{"compound": "Ag4Au4SeS3", "space_group": "Cm", "method": "optB86b-vdW", "remark": "doubtful: it includes the strain energy of another functional's geometry", "energy of formation [eV/atom]": -0.01}
{"compound": "HgCd3Se3Te", "space_group": "P3m1", "method": "HSE06 hybrid DFT", "energy of formation [eV/atom]": -0.62}
{"compound": "tetragonal Ti2Ba3Se6", "space_group": "I4/mmm", "method": "DFT (PBEsol)", "energy of formation [eV/atom]": -1.62}
{"compound": "monoclinic OsCs2O2Cl4", "space_group": "C2/m", "method": "BEEF-vdW", "energy of formation [eV/atom]": -1.43}
{"compound": "monoclinic Tl2Sr3As4", "space_group": "C2/m", "method": "PET-OMAD-S (machine-learned potential)", "energy of formation [eV/atom]": -0.65}
{"compound": "tetragonal CdZnHf10", "space_group": "I4/mmm", "method": "DFT (PBEsol)", "energy of formation [eV/atom]": -0.02}
{"compound": "orthorhombic AgPtBa6", "space_group": "Amm2", "method": "HSE06 hybrid DFT", "energy of formation [eV/atom]": -0.30}
{"compound": "B2CTe", "space_group": "I-42d", "method": "r2SCAN meta-GGA", "energy of formation [eV/atom]": 0.46}
{"compound": "tetragonal RbMg4P2Bi", "space_group": "P4/mmm", "method": "vdW-DF-C09", "remark": "doubtful: it includes the strain energy of another functional's geometry", "energy of formation [eV/atom]": -0.50}
{"compound": "Zn5Se4Te", "space_group": "C2/m", "method": "rev-vdW-DF2", "remark": "doubtful: it includes the strain energy of another functional's geometry", "energy of formation [eV/atom]": -0.38}
{"compound": "K2HgCl4", "space_group": "C2/m", "method": "r²SCAN+D3(BJ)-ATM", "remark": "doubtful: it includes the strain energy of another functional's geometry", "energy of formation [eV/atom]": -1.67}
{"compound": "orthorhombic TaGa2AsO8", "space_group": "Cmmm", "method": "RPA@r²SCAN", "energy of formation [eV/atom]": -2.14}
{"compound": "K3AuSe2", "space_group": "R-3c", "method": "r2SCAN meta-GGA", "energy of formation [eV/atom]": -1.13}
{"compound": "trigonal HfN2O6F2", "space_group": "P-3m1", "method": "r²SCAN+rVV10", "remark": "doubtful: it includes the strain energy of another functional's geometry", "energy of formation [eV/atom]": -1.09}
{"compound": "trigonal In6NP2As3", "space_group": "P3m1", "method": "rev-vdW-DF2", "remark": "doubtful: it includes the strain energy of another functional's geometry", "energy of formation [eV/atom]": -0.05}
{"compound": "CaReF6", "space_group": "R-3", "method": "r²SCAN+rVV10", "remark": "doubtful: it includes the strain energy of another functional's geometry", "energy of formation [eV/atom]": -3.03}
{"compound": "tetragonal InLi2BS4", "space_group": "I-4", "method": "MACE-MPA-0+D3(BJ) (machine-learned potential)", "energy of formation [eV/atom]": -0.94}
{"compound": "tetragonal KCsH2I4", "space_group": "I422", "method": "DFT-LDA", "energy of formation [eV/atom]": -1.08}
{"compound": "CsLiMgS2", "space_group": "C2/m", "method": "r²SCAN+rVV10", "energy of formation [eV/atom]": -1.65}
{"compound": "monoclinic Ga3Mg6SiGe2", "space_group": "C2", "method": "PET-OMat-S (machine-learned potential)", "energy of formation [eV/atom]": -0.13}
{"compound": "tetragonal Al6NbTi", "space_group": "P4/mmm", "method": "WC", "energy of formation [eV/atom]": -0.42}
{"compound": "ZnHg4STe4", "space_group": "Imm2", "method": "DFT (PBEsol)", "energy of formation [eV/atom]": -0.20}
{"compound": "orthorhombic YLaGe2", "space_group": "Amm2", "method": "LAK", "energy of formation [eV/atom]": -0.83}
{"compound": "tetragonal WTiNa2N4", "space_group": "I-4", "method": "HSE06 hybrid DFT", "energy of formation [eV/atom]": -0.81}
{"compound": "rhombohedral Cd3Au2", "space_group": "R-3m", "method": "DFT-LDA", "energy of formation [eV/atom]": -0.08}
{"compound": "CsRhTe2", "space_group": "R-3m", "method": "RPA@r²SCAN", "energy of formation [eV/atom]": -0.71}
{"compound": "tetragonal Rh4CuCoTi6", "space_group": "I4/mmm", "method": "DFT (PBEsol)", "energy of formation [eV/atom]": -0.57}
{"compound": "orthorhombic Cu2MgO3", "space_group": "Pmmn", "method": "r2SCAN meta-GGA", "energy of formation [eV/atom]": -1.42}
{"compound": "cubic FeHfBa2O6", "space_group": "Fm-3m", "method": "DFT-LDA", "remark": "doubtful: it includes the strain energy of another functional's geometry", "energy of formation [eV/atom]": -2.97}
{"compound": "rhombohedral AlAg2Ba", "space_group": "R-3m", "method": "HSE06 hybrid DFT", "energy of formation [eV/atom]": -0.24}
{"compound": "tetragonal Al5CoY", "space_group": "P4/mmm", "method": "MACE-MPA-0 (machine-learned potential)", "energy of formation [eV/atom]": -0.47}
{"compound": "rhombohedral Al4InP4As", "space_group": "R3m", "method": "DFT (PBEsol)", "energy of formation [eV/atom]": -0.46}